Q: What does DFT (PBEsol) give for discandium carbide (Sc$_{2}$C) (P$\bar{3}$m1, no. 164)?
A: The spectral reflectance at 589 nm is 35.97 %, the index of refraction at 589 nm is 2.598, the index of refraction at 193 nm is 1.625 and the k at 193 nm is 2.011.

Task: estimate the DFT (PBEsol) result for Co$_{2}$Sn$_{3}$ (P$\bar{4}$c2, no. 116).
Answer: lattice parameter a 6.029 Å, length of lattice vector c 9.629 Å, density 8.996 g/cc and average nearest-neighbor distance ⟨d$_{NN}$⟩ 2.524 Å

Q: What does hybrid DFT (HSE06) give for ordered Ba$_{0.75}$Ca$_{0.25}$O (Cmmm, no. 65)?
A: The density is 5.541 g/cc, the average nearest-neighbor distance ⟨d$_{NN}$⟩ is 2.618 Å, the lattice parameter a is 7.602 Å, the length of lattice vector b is 10.71 Å, the length of lattice vector c is 3.800 Å and the ⟨d⟩ from the Ca site to its 6 NNs is 2.587 Å.

Q: What does hybrid DFT (HSE06) give for Pd$_{6}$AuCu (P4/mmm, no. 123) (-2.4% uniaxial strain along [001])?
A: The calculated band gap is 0.00 eV.